Simulation summary

* orthorhombic calcium silicon nitride (P212121, #19): DFT (r2SCAN) density 3.24 g/cm³, energy above competing phases -68 meV/atom, cohesive energy 5.53 eV/atom
* monoclinic ordered GaSb0.2As0.8 (P21, #4): r2SCAN+rVV10 density 5.42 g/cm³, energy above competing phases 23 meV/atom, cohesive energy 3.39 eV/atom
* rhombohedral sodium stannate trihydrate (R-3, #148): r2SCAN+rVV10 density 3.19 g/cm³, energy above competing phases 8 meV/atom, cohesive energy 3.91 eV/atom [observed: density = 3.03 g/cm³ (given as specific gravity)]
* tetragonal PrNi9In2 (P4/mbm, #127): DFT (r2SCAN) density 9.09 g/cm³, energy above competing phases -7 meV/atom, states at Fermi level 0.78 per eV per atom
* monoclinic BaAg2SiSe3S (Cm, #8): r2SCAN+rVV10 density 5.41 g/cm³, energy above competing phases 11 meV/atom, cohesive energy 4.02 eV/atom
* triclinic AgIn3TeSe4 (P1, #1): r2SCAN+rVV10 density 5.66 g/cm³, energy above competing phases 11 meV/atom, cohesive energy 3.26 eV/atom
* trigonal LiLuTe2 (P-3m1, #164): DFT (r2SCAN) density 6.54 g/cm³, energy above competing phases -39 meV/atom, cohesive energy 4.07 eV/atom
* monoclinic nickel pyrovanadate (C2/m, #12): r2SCAN+rVV10 density 4.33 g/cm³, energy above competing phases 68 meV/atom, cohesive energy 5.66 eV/atom
* monoclinic Mg10Ni5Sc4O21 (C2/c, #15): r2SCAN+U density 4.38 g/cm³, energy above competing phases 49 meV/atom
* Sr5PbB2N4 (I4/mmm): r2SCAN+rVV10 density 5.17 g/cm³, cohesive energy 4.84 eV/atom
* tetragonal KSrIr3Si3 (P4/nmm, #129): r2SCAN+rVV10 density 8.35 g/cm³, cohesive energy 5.77 eV/atom, states at Fermi level 0.24 per eV per atom
* rhombohedral Cs8H3S (R-3m, #166): DFT (r2SCAN) density 2.63 g/cm³, energy above competing phases 36 meV/atom, cohesive energy 1.69 eV/atom, states at Fermi level 0.26 per eV per atom
* LiAu3 (I4/mmm): DFT (r2SCAN) density 15.11 g/cm³, energy above competing phases 7 meV/atom, cohesive energy 3.32 eV/atom, states at Fermi level 0.21 per eV per atom
* tetragonal Nb4C5 (P4/mmm, #123): DFT (r2SCAN) density 7.17 g/cm³, energy above competing phases 347 meV/atom, cohesive energy 7.30 eV/atom, states at Fermi level 0.31 per eV per atom
* BiHf3Si3BO16 (P-4m2): r2SCAN+rVV10 density 7.19 g/cm³, energy above competing phases 68 meV/atom, cohesive energy 6.69 eV/atom
* tetragonal CoPd2 (I4/mmm, #139): DFT (r2SCAN) density 10.92 g/cm³, energy above competing phases -8 meV/atom, cohesive energy 4.33 eV/atom, states at Fermi level 0.68 per eV per atom
* tetragonal CuBO2 (I-42d, #122): r2SCAN+U density 5.48 g/cm³
* monoclinic Zn4TiGe2SiN8 (P21, #4): DFT (r2SCAN) density 5.48 g/cm³, energy above competing phases 12 meV/atom, cohesive energy 4.48 eV/atom
* tetragonal CsMg4P3 (P4/mmm, #123): DFT (r2SCAN) density 2.65 g/cm³, energy above competing phases -4 meV/atom, cohesive energy 3.02 eV/atom
* rhombohedral Sr3Ca2As2Te2 (R-3m, #166): r2SCAN+rVV10 density 4.14 g/cm³, energy above competing phases 2 meV/atom, cohesive energy 4.06 eV/atom
* tetragonal ThSiC2 (I-42d, #122): DFT (r2SCAN) density 8.42 g/cm³, energy above competing phases 290 meV/atom, cohesive energy 6.59 eV/atom
* ZnHfZrN3 (R3m): DFT (r2SCAN) density 7.94 g/cm³, energy above competing phases 121 meV/atom, cohesive energy 6.00 eV/atom, states at Fermi level 0.24 per eV per atom
* triclinic W2Tc2O13 (P-1, #2): r2SCAN+rVV10 density 6.05 g/cm³, energy above competing phases 83 meV/atom, cohesive energy 5.70 eV/atom
* tetragonal Sc6Cu3Ga (P4/nmm, #129): DFT (r2SCAN) density 4.62 g/cm³, energy above competing phases 46 meV/atom, cohesive energy 4.15 eV/atom, states at Fermi level 0.62 per eV per atom